DFT results

We ran PET-OMat-S (machine-learned potential) on tetragonal Ni$_3$Fe$_3$CoMn (P$\bar{4}$m2) and found that its shear modulus (Hill average) is 83.68 GPa, its Young's modulus (Hill average) is 195.4 GPa and its highest zone-centre vibration of the computed cell is 269.3 cm⁻¹.